Calculated properties

molybdenum(IV) telluride [Pmn2₁, No. 31] by r2SCAN+rVV10 -> electrons per atom (filled shells, Mo 4d) 5.4, band centre from the Fermi level (filled shells, Mo 4d) -2.66 eV, electrons per atom (filled shells, Te 5s) 1.8, band centre from the Fermi level (filled shells, Te 5s) -11.51 eV, electrons per atom (filled shells, Te 5p) 4.1, band centre from the Fermi level (filled shells, Te 5p) -3.23 eV
BaLa₂P [R3m, No. 160] by r2SCAN+rVV10 -> electrons per atom (filled shells, Ba 5p) 6.0, band centre from the Fermi level (filled shells, Ba 5p) -14.37 eV, electrons per atom (filled shells, La 5d) 2.2, band centre from the Fermi level (filled shells, La 5d) -1.63 eV, electrons per atom (filled shells, La 4f) 0.1, band centre from the Fermi level (filled shells, La 4f) -1.82 eV
RaHBr [P4/nmm, No. 129] by r2SCAN+rVV10 -> electrons per atom (filled shells, H 1s) 1.7, band centre from the valence band top (filled shells, H 1s) -0.53 eV, electrons per atom (filled shells, Br 4p) 5.8, band centre from the valence band top (filled shells, Br 4p) -2.19 eV
Sr₆ScCr(BO₃)₆ [R3̄, No. 148] by r2SCAN+U -> electrons per atom (filled shells, O 2p) 5.1, band centre from the valence band top (filled shells, O 2p) -2.92 eV